Simulation summary

compound, symmetry, system, theory, remark, result
Ba3Cr2S6, R-3c, "As substituting for S, 1 in 24", r²SCANh, not the ground state, theoretical widest band gap in the vicinity of the Fermi level 1.313 eV; theoretical occupied-unoccupied gap 1.313 eV; total magnetic moment per cell 23 μB; maximum spin magnetic moment on a single atom 3.176 μB
Ti2Sn3S6Se4, P3m1, "neutral Se-on-S antisite (site 4 of 6), 45-atom cell", PBEsol0, -, theoretical widest band gap in the vicinity of the Fermi level 1.397 eV; theoretical occupied-unoccupied gap 1.397 eV